When Ba2Ca3InAl5 (P-6m2) is calculated with r2SCAN, the bare intraband plasma frequency ħω_p is 2.52 eV, the lowest principal unscreened plasma frequency is 2.38 eV, the lowest-energy plasmon is 10.85 eV, the total solar absorptance of an opaque surface is 42 %, the VLT (10 nm film) is 28 % and the hyperbolic spectral bandwidth Δ(ħω) is 0.00 eV.

We ran r2SCAN on Ca2Zn15Ga2 (R-3m) and found that its bare intraband plasma frequency ħω_p is 4.58 eV, its lowest-energy plasmon is 12.04 eV, its −ε1/ε2 at 633 nm is 0.26, its total solar absorptance of an opaque surface is 28 %, its VLT (10 nm film) is 10 % and its hyperbolic spectral bandwidth Δ(ħω) is 0.00 eV.

We ran r2SCAN on Ag3Zn2Ga2 (C2/m) and found that its bare intraband plasma frequency ħω_p is 7.89 eV, its lowest principal unscreened plasma frequency is 7.06 eV, its lowest-energy plasmon is 10.90 eV, its −ε1/ε2 at 633 nm is 1.1, its total solar absorptance of an opaque surface is 20 % and its VLT (10 nm film) is 18 %.

When ScZrPd2 (Cmcm) is calculated with r2SCAN, the bare intraband plasma frequency ħω_p is 3.78 eV, the lowest principal unscreened plasma frequency is 2.90 eV, the lowest-energy plasmon is 11.68 eV, the −ε1/ε2 at 633 nm is 0.47, the total solar absorptance of an opaque surface is 42 % and the VLT (10 nm film) is 42 %.

We ran r2SCAN on Au5In6 (C2/m) and found that its bare intraband plasma frequency ħω_p is 5.73 eV, its lowest principal unscreened plasma frequency is 5.18 eV, its lowest-energy plasmon is 9.90 eV, its −ε1/ε2 at 633 nm is 1.3, its total solar absorptance of an opaque surface is 18 % and its VLT (10 nm film) is 20 %.

When Cu6GaSi (P-6m2) is calculated with r2SCAN, the bare intraband plasma frequency ħω_p is 7.39 eV, the lowest principal unscreened plasma frequency is 7.03 eV, the −ε1/ε2 at 633 nm is 1.4, the total solar absorptance of an opaque surface is 26 %, the VLT (10 nm film) is 40 % and the average interband ε₂ between 800 and 2500 nm is 30.

When Y2Mg5 (Ibam) is calculated with r2SCAN, the bare intraband plasma frequency ħω_p is 3.27 eV, the lowest principal unscreened plasma frequency is 3.01 eV, the lowest-energy plasmon is 11.19 eV, the −ε1/ε2 at 633 nm is 0.91, the total solar absorptance of an opaque surface is 31 % and the VLT (10 nm film) is 38 %.

When Sr2RhSi (R3m) is calculated with r²SCAN+rVV10, the bare intraband plasma frequency ħω_p is 4.19 eV, the lowest principal unscreened plasma frequency is 1.91 eV, the lowest-energy plasmon is 5.14 eV, the −ε1/ε2 at 633 nm is 0.93, the total solar absorptance of an opaque surface is 42 % and the VLT (10 nm film) is 53 %.

When CaMg3Au2 (Pmc21) is calculated with r2SCAN, the bare intraband plasma frequency ħω_p is 5.18 eV, the lowest principal unscreened plasma frequency is 4.87 eV, the lowest-energy plasmon is 9.51 eV, the −ε1/ε2 at 633 nm is 0.95, the total solar absorptance of an opaque surface is 24 % and the VLT (10 nm film) is 29 %.

When SrAg10Al2 (Fmmm) is calculated with r2SCAN, the bare intraband plasma frequency ħω_p is 5.20 eV, the lowest principal unscreened plasma frequency is 4.82 eV, the lowest-energy plasmon is 7.39 eV, the −ε1/ε2 at 633 nm is 1.5, the total solar absorptance of an opaque surface is 22 % and the VLT (10 nm film) is 32 %.

When Hf2Hg (I4/mmm) is calculated with r2SCAN, the bare intraband plasma frequency ħω_p is 4.02 eV, the lowest principal unscreened plasma frequency is 3.09 eV, the lowest-energy plasmon is 13.66 eV, the total solar absorptance of an opaque surface is 49 %, the VLT (10 nm film) is 22 % and the hyperbolic spectral bandwidth Δ(ħω) is 0.00 eV.

When La6Pt13Al4 (Im-3m) is calculated with r2SCAN, the bare intraband plasma frequency ħω_p is 2.05 eV, the lowest-energy plasmon is 12.55 eV, the −ε1/ε2 at 633 nm is 0.23, the total solar absorptance of an opaque surface is 43 %, the VLT (10 nm film) is 32 % and the average interband ε₂ between 800 and 2500 nm is 45.